Simulation summary

At the HSE06, on LAK's cells level, AlZnSiP3 [Cm, monoclinic] shows a HSE06 gap's slope with the logarithm of the volume of 0.43 eV and a HSE06 gap's slope with pressure of -4.9 meV per GPa.
According to HSE06, on r²SCAN's cells, Tl6Si2O7 [P-3, trigonal] has a HSE06 gap's slope with the logarithm of the volume of 6.12 eV and a slope of the HSE06 band gap with pressure of -278 meV per GPa.
According to HSE06, on r²SCAN+U's cells, SmCuZnAs2 [P3m1] (remark: 4f levels left out) has a HSE06 gap's slope with the logarithm of the volume of 2.65 eV and a HSE06 gap's slope with pressure of -31.5 meV per GPa.